First-principles data

Calculations on AlFe3Zr2 (P63/mmc) with r²SCAN yield a field gradient Vzz (Al) of -1.36 ×10²¹ V/m², a field gradient's asymmetry (Al) of 0.00, a quadrupole coupling size (Al) of 4.81 MHz and a highest NQR line (Al) of 1.44 MHz.

With r²SCAN, we obtain for MnMoLaSi2 (I-4m2) a field gradient Vzz (La) of -8.08 ×10²¹ V/m², a field gradient's asymmetry (La) of 0.00, a quadrupole coupling size (La) of 40.2 MHz, a highest NQR line (La) of 8.62 MHz, a field gradient Vzz (Mo) of -5.68 ×10²¹ V/m² and a field gradient's asymmetry (Mo) of 0.00.

With r²SCAN, we obtain for RhNi2Zr2 (P4/mbm) a field gradient Vzz (Zr) of -0.26 ×10²¹ V/m², a field gradient's asymmetry (Zr) of 0.17, a quadrupole coupling size (Zr) of 1.12 MHz, a highest NQR line (Zr) of 0.334 MHz, a field gradient Vzz (Ni) of 8.05 ×10²¹ V/m² and a field gradient's asymmetry (Ni) of 0.36.

With r²SCAN, we obtain for Zn3Ni20P6 (Fm-3m) a field gradient Vzz (P) of 1.94 ×10²¹ V/m² and a field gradient's asymmetry (P) of 0.00.

Calculations on Ti3CuZn12 (P4/mmm) with r²SCAN yield a field gradient Vzz (Cu) of -0.26 ×10²¹ V/m², a field gradient's asymmetry (Cu) of 0.00, a quadrupole coupling size (Cu) of 1.37 MHz and a highest NQR line (Cu) of 0.685 MHz.

With r²SCAN, we obtain for CeMo6S8 (R-3) a field gradient Vzz (Mo) of 3.22 ×10²¹ V/m², a field gradient's asymmetry (Mo) of 0.98, a quadrupole coupling size (Mo) of 1.71 MHz and a highest NQR line (Mo) of 0.454 MHz.

With r2SCAN+U, we obtain for MgV2O5 (Cmcm) a field gradient Vzz (Mg) of -0.78 ×10²¹ V/m², a field gradient's asymmetry (Mg) of 0.82, a quadrupole coupling size (Mg) of 3.77 MHz, a highest NQR line (Mg) of 1.03 MHz, a field gradient Vzz (V) of 7.87 ×10²¹ V/m² and a field gradient's asymmetry (V) of 0.05.

With r2SCAN+rVV10, we obtain for PuLaBr5 (P21/m) a field gradient Vzz (La) of -4.48 ×10²¹ V/m², a field gradient's asymmetry (La) of 0.65, a quadrupole coupling size (La) of 22.3 MHz and a highest NQR line (La) of 4.57 MHz.

With r²SCAN, we obtain for BaZrSi2O7 (C2) a field gradient Vzz (Ba) of 19.7 ×10²¹ V/m², a field gradient's asymmetry (Ba) of 0.73, a quadrupole coupling size (Ba) of 112 MHz, a highest NQR line (Ba) of 61.0 MHz, a field gradient Vzz (Zr) of -6.82 ×10²¹ V/m² and a field gradient's asymmetry (Zr) of 0.09.

Calculations on PdNi3Zr2HfAs4 (Pm) with r²SCAN yield a field gradient Vzz (Hf) of -7.25 ×10²¹ V/m², a field gradient's asymmetry (Hf) of 0.83, a quadrupole coupling size (Hf) of 590 MHz and a highest NQR line (Hf) of 117 MHz.

With r²SCAN, we obtain for NiCr4 (Fmmm) a field gradient Vzz (Ni) of 1.91 ×10²¹ V/m², a field gradient's asymmetry (Ni) of 0.46, a quadrupole coupling size (Ni) of 7.48 MHz and a highest NQR line (Ni) of 3.87 MHz.

With r²SCAN, we obtain for MoO8P2 (P21/c) a field gradient Vzz (Mo) of -6.72 ×10²¹ V/m², a field gradient's asymmetry (Mo) of 0.35, a quadrupole coupling size (Mo) of 3.57 MHz and a highest NQR line (Mo) of 1.05 MHz.

With r²SCAN, we obtain for Sc2GaTe (Cmcm) a field gradient Vzz (Ga) of 3.14 ×10²¹ V/m², a field gradient's asymmetry (Ga) of 0.69, a quadrupole coupling size (Ga) of 13.0 MHz, a highest NQR line (Ga) of 6.98 MHz, a field gradient Vzz (Te) of 1.73 ×10²¹ V/m² and a field gradient's asymmetry (Te) of 0.86.

Calculations on SnTiS2 (P63/mmc) with r²SCAN yield a field gradient Vzz (S) of 2.66 ×10²¹ V/m², a field gradient's asymmetry (S) of 0.00, a quadrupole coupling size (S) of 4.46 MHz and a highest NQR line (S) of 2.23 MHz.

With r²SCAN, we obtain for Ce2Ni2Zn (Immm) a field gradient Vzz (Ni) of 8.78 ×10²¹ V/m², a field gradient's asymmetry (Ni) of 0.10, a quadrupole coupling size (Ni) of 34.4 MHz, a highest NQR line (Ni) of 17.2 MHz, a field gradient Vzz (Zn) of 5.77 ×10²¹ V/m² and a field gradient's asymmetry (Zn) of 0.70.

Calculations on EuMnSbF (P4/nmm) with r²SCAN yield a field gradient Vzz (Eu) of 6.06 ×10²¹ V/m², a field gradient's asymmetry (Eu) of 0.22, a quadrupole coupling size (Eu) of 132 MHz, a highest NQR line (Eu) of 39.3 MHz, a field gradient Vzz (Mn) of 0.77 ×10²¹ V/m² and a field gradient's asymmetry (Mn) of 0.32.